Formula  Symmetry  Theory  Remark  Result
SrSbAs  No. 63  optB86b-vdW  doubtful: it includes the strain energy of another functional's geometry  ΔHf -0.77 eV/atom
AlAgCsF6  No. 5  v2-sregTM  -  calculated band gap 0.00 eV
RuFeB2  No. 44  r²SCAN  -  transverse sound velocity vt of the polycrystalline aggregate 4.428 km/s; θD^el 696.6 K
AlFrO2  No. 227  PBEsol  -  volume 17.1 A^3/atom